First-principles data

| crystal | symmetry | case | functional | remark | result |
|---|---|---|---|---|---|
| In2TeSe | P-6m2 | under biaxial strain of +4.5% in the (0001) plane, other dimensions fixed | r²SCAN+D3(BJ) | - | E_strained − E_unstrained 29.72 meV per atom; avg. in-plane stress (+ = tension) 2.936 GPa |
| 3R-molybdenum diselenide | R3m | under biaxial strain of +1% in the (0001) plane, other dimensions fixed | DFT (LDA) | - | E_strained − E_unstrained 2.865 meV per atom; avg. in-plane stress (+ = tension) 2.295 GPa |
| CdZn2O3 | Imm2 | under biaxial strain of -0.75% in the (100) plane | DFT (PBE) | - | E_strained − E_unstrained 0.936 meV per atom; avg. in-plane stress (+ = tension) -1.328 GPa |
| Cs2InSbBr6 | Fm-3m | under biaxial strain of -1% in the (111) plane | DFT (PBE) | - | E_strained − E_unstrained 0.409 meV per atom; avg. in-plane stress (+ = tension) -0.167 GPa |
| gallium(II) sulfide | - | two-dimensional structure, in-plane strain: -1.5%, biaxial | CHGNet 0.3.0 (machine-learned potential) | - | E_strained − E_unstrained 2.696 meV per atom; mean in-plane stress (σxx + σyy)/2 (negative in compression) -1.140 N/m |
| Mg3ZnO4 | P-43m | under biaxial strain of -0.5% in the (001) plane | PBE+D3(BJ) | - | E_strained − E_unstrained 0.177 meV per atom; avg. in-plane stress (+ = tension) -0.473 GPa |
| Sr2SnTiO6 | Fm-3m | -1.2% uniaxial strain along [110] | PET-OMAD-S+D3(BJ) (machine-learned potential) | - | E_strained − E_unstrained 1.389 meV per atom; uniaxial stress (+ tensile, − compressive) -3.037 GPa |
| Cd2Hg2S2TeSe | Pm | +0.8% [001] uniaxial strain | Stillinger-Weber (force field) | - | E_strained − E_unstrained 0.379 meV per atom; uniaxial stress (+ tensile, − compressive) 0.546 GPa |
| Cu3Zn2 | R-3m | under biaxial strain of +4.5% in the (0001) plane, other dimensions fixed | DFT (PBE) | - | E_strained − E_unstrained 34.54 meV per atom; avg. in-plane stress (+ = tension) 8.395 GPa |
| GeS | - | sheet, +1% biaxial strain in its plane | PBEsol+D3(BJ) | doubtful: it relaxed to a cell whose proportions differ from the given one's by over 8% | E_strained − E_unstrained 1.954 meV per atom; mean in-plane stress (σxx + σyy)/2 (negative in compression) 0.855 N/m |
| WMoTe4 | Cm | -0.8% uniaxial strain along [010] | rev-vdW-DF2 | - | E_strained − E_unstrained 0.641 meV per atom; uniaxial stress (+ tensile, − compressive) -0.975 GPa |
| Ga3PAs2 | Pmm2 | under biaxial strain of +3% in the (100) plane, other dimensions fixed | DFT (PBEsol) | - | E_strained − E_unstrained 19.49 meV per atom; avg. in-plane stress (+ = tension) 4.729 GPa |